Simulation summary

IrAlO4 in Cmmm
functional: r2SCAN
average volume per atom: 10 A^3/atom